Formula; Space group; Theory; Result
GdIn₃; Pm3̄m; r²SCAN; "5p-projected electron count per In site in the occupied bands 1.9; mean energy of the filled indium 5p states measured from the Fermi level -3.03 eV"
Sc₄BiSb₃; I4/mmm; r2SCAN+rVV10; "3d-projected electron count per Sc site in the occupied bands 1.8; mean energy of the filled scandium 3d states measured from the Fermi level -2.19 eV; 6s-projected electron count per Bi site in the occupied bands 1.7; mean energy of the filled bismuth 6s states measured from the Fermi level -11.10 eV; 6p-projected electron count per Bi site in the occupied bands 4.0; mean energy of the filled bismuth 6p states measured from the Fermi level -2.47 eV"
Y₂ThSi₄; Immm; r²SCAN; "4d-projected electron count per Y site in the occupied bands 2.2; mean energy of the filled yttrium 4d states measured from the Fermi level -2.27 eV; 6d-projected electron count per Th site in the occupied bands 2.9; mean energy of the filled thorium 6d states measured from the Fermi level -3.02 eV; 5f-projected electron count per Th site in the occupied bands 0.6; mean energy of the filled thorium 5f states measured from the Fermi level -1.61 eV"
CrNi₇As₂Te₂; I4/mmm; r²SCAN; "4p-projected electron count per As site in the occupied bands 3.7; mean energy of the filled arsenic 4p states measured from the Fermi level -3.94 eV; 5s-projected electron count per Te site in the occupied bands 1.9; mean energy of the filled tellurium 5s states measured from the Fermi level -12.05 eV; 5p-projected electron count per Te site in the occupied bands 4.2; mean energy of the filled tellurium 5p states measured from the Fermi level -4.11 eV"
C24H26N4Ni2O16; P-1; r2SCAN+rVV10; "2p-projected electron count per C site in the occupied bands 2.5; mean energy of the filled carbon 2p states measured from the valence band edge -5.54 eV; 2p-projected electron count per O site in the occupied bands 4.8; mean energy of the filled oxygen 2p states measured from the valence band edge -4.32 eV"
Ni₂RhSi₂; C2/m; r²SCAN; "3d-projected electron count per Ni site in the occupied bands 8.9; mean energy of the filled nickel 3d states measured from the Fermi level -2.50 eV; 4d-projected electron count per Rh site in the occupied bands 8.4; mean energy of the filled rhodium 4d states measured from the Fermi level -3.12 eV; 3p-projected electron count per Si site in the occupied bands 2.9; mean energy of the filled silicon 3p states measured from the Fermi level -4.89 eV"
D019 Fe₃Sn; P6₃/mmc; r²SCAN; "3d-projected electron count per Fe site in the occupied bands 6.8; mean energy of the filled iron 3d states measured from the Fermi level -2.73 eV; 5s-projected electron count per Sn site in the occupied bands 1.5; mean energy of the filled tin 5s states measured from the Fermi level -8.46 eV; 5p-projected electron count per Sn site in the occupied bands 3.3; mean energy of the filled tin 5p states measured from the Fermi level -3.96 eV"
KBiCrCl₆; C2/c; r2SCAN+U+rVV10; "3p-projected electron count per K site in the occupied bands 6.0; mean energy of the filled potassium 3p states measured from the valence band edge -13.32 eV; 6s-projected electron count per Bi site in the occupied bands 2.0; mean energy of the filled bismuth 6s states measured from the valence band edge -10.54 eV; 6p-projected electron count per Bi site in the occupied bands 1.8; 3d-projected electron count per Cr site in the occupied bands 4.6"
CaSc₃Se₄; P4/mmm; r²SCAN; "3d-projected electron count per Sc site in the occupied bands 1.9; mean energy of the filled scandium 3d states measured from the Fermi level -3.12 eV; 4p-projected electron count per Se site in the occupied bands 4.9; mean energy of the filled selenium 4p states measured from the Fermi level -4.98 eV"
Cu₂Se₃S; Pm; r²SCAN; "3d-projected electron count per Cu site in the occupied bands 9.6; mean energy of the filled copper 3d states measured from the Fermi level -2.77 eV; 4p-projected electron count per Se site in the occupied bands 4.3; mean energy of the filled selenium 4p states measured from the Fermi level -3.95 eV; 3p-projected electron count per S site in the occupied bands 4.5; mean energy of the filled sulfur 3p states measured from the Fermi level -4.21 eV"
BaNiIn₃; I4mm; r²SCAN; "5p-projected electron count per Ba site in the occupied bands 5.9; mean energy of the filled barium 5p states measured from the Fermi level -13.50 eV; 3d-projected electron count per Ni site in the occupied bands 9.0; mean energy of the filled nickel 3d states measured from the Fermi level -1.35 eV; 5s-projected electron count per In site in the occupied bands 1.3; mean energy of the filled indium 5s states measured from the Fermi level -5.19 eV"
C₁₂H₁₂Cl₄N₂Pd; P1̄; r2SCAN+rVV10; "2p-projected electron count per C site in the occupied bands 2.6; mean energy of the filled carbon 2p states measured from the valence band edge -5.41 eV; 3p-projected electron count per Cl site in the occupied bands 5.5; mean energy of the filled chlorine 3p states measured from the valence band edge -2.05 eV"
VCrPt6; P-6m2; r²SCAN; "3d-projected electron count per V site in the occupied bands 3.7; mean energy of the filled vanadium 3d states measured from the Fermi level -2.35 eV; 3d-projected electron count per Cr site in the occupied bands 4.9; mean energy of the filled chromium 3d states measured from the Fermi level -2.12 eV; 5d-projected electron count per Pt site in the occupied bands 8.9; mean energy of the filled platinum 5d states measured from the Fermi level -3.72 eV"
Cs₂Tl₃AgF₁₂; R3̄m; r²SCAN; "4d-projected electron count per Ag site in the occupied bands 9.9; mean energy of the filled silver 4d states measured from the valence band edge -0.58 eV; 2p-projected electron count per F site in the occupied bands 5.6; mean energy of the filled fluorine 2p states measured from the valence band edge -3.51 eV"
C₁₀H₁₂ClCuNO₄; P1̄; r2SCAN+rVV10; "2p-projected electron count per C site in the occupied bands 2.6; mean energy of the filled carbon 2p states measured from the valence band edge -5.53 eV; 2p-projected electron count per O site in the occupied bands 4.7; mean energy of the filled oxygen 2p states measured from the valence band edge -4.16 eV; 3p-projected electron count per Cl site in the occupied bands 5.1; mean energy of the filled chlorine 3p states measured from the valence band edge -3.17 eV"
Y3Fe; Cmcm; r²SCAN; "4d-projected electron count per Y site in the occupied bands 2.1; mean energy of the filled yttrium 4d states measured from the Fermi level -1.22 eV; 3d-projected electron count per Fe site in the occupied bands 6.8; mean energy of the filled iron 3d states measured from the Fermi level -2.11 eV"
Cs2RbAg2Br7; I4/mmm; r2SCAN+rVV10; "4p-projected electron count per Br site in the occupied bands 5.6; mean energy of the filled bromine 4p states measured from the Fermi level -1.91 eV"
La₂PBr₂; P3̄m1; r2SCAN+rVV10; "5d-projected electron count per La site in the occupied bands 1.9; 4f-projected electron count per La site in the occupied bands 0.2; mean energy of the filled lanthanum 4f states measured from the Fermi level -2.80 eV; 3p-projected electron count per P site in the occupied bands 3.8; mean energy of the filled phosphorus 3p states measured from the Fermi level -2.71 eV; 4p-projected electron count per Br site in the occupied bands 5.3"
Rh₅Ga₂Ge; Pbam; r²SCAN; "4d-projected electron count per Rh site in the occupied bands 8.3; mean energy of the filled rhodium 4d states measured from the Fermi level -2.66 eV; 4s-projected electron count per Ga site in the occupied bands 1.1; mean energy of the filled gallium 4s states measured from the Fermi level -7.44 eV; 4p-projected electron count per Ga site in the occupied bands 2.0; mean energy of the filled gallium 4p states measured from the Fermi level -4.06 eV"
La₂MgZn₄Al₃; P4̄m2; r²SCAN; "3p-projected electron count per Al site in the occupied bands 2.9; mean energy of the filled aluminum 3p states measured from the Fermi level -2.27 eV"
Li₄Tl₃Pb; I4/mmm; r²SCAN; "6s-projected electron count per Tl site in the occupied bands 1.5; mean energy of the filled thallium 6s states measured from the Fermi level -6.39 eV; 6p-projected electron count per Tl site in the occupied bands 2.2; mean energy of the filled thallium 6p states measured from the Fermi level -2.23 eV; 6s-projected electron count per Pb site in the occupied bands 1.6; mean energy of the filled lead 6s states measured from the Fermi level -8.44 eV"
Nb₄SnGeC₂; P6̄m2; r²SCAN; "4d-projected electron count per Nb site in the occupied bands 4.1; mean energy of the filled niobium 4d states measured from the Fermi level -3.31 eV; 5s-projected electron count per Sn site in the occupied bands 1.4; mean energy of the filled tin 5s states measured from the Fermi level -8.02 eV; 5p-projected electron count per Sn site in the occupied bands 2.7; mean energy of the filled tin 5p states measured from the Fermi level -3.69 eV"
V₆ZnGa₂; P1̄; r²SCAN; "3d-projected electron count per V site in the occupied bands 4.0; mean energy of the filled vanadium 3d states measured from the Fermi level -1.52 eV; 3d-projected electron count per Zn site in the occupied bands 9.9; mean energy of the filled zinc 3d states measured from the Fermi level -7.20 eV; 4s-projected electron count per Ga site in the occupied bands 1.1; mean energy of the filled gallium 4s states measured from the Fermi level -7.26 eV"
BaNi₄Bi₁₂; Im3̄; r2SCAN+rVV10; "5p-projected electron count per Ba site in the occupied bands 6.0; mean energy of the filled barium 5p states measured from the Fermi level -14.30 eV; 3d-projected electron count per Ni site in the occupied bands 8.9; mean energy of the filled nickel 3d states measured from the Fermi level -1.99 eV; 6s-projected electron count per Bi site in the occupied bands 1.9; mean energy of the filled bismuth 6s states measured from the Fermi level -11.07 eV"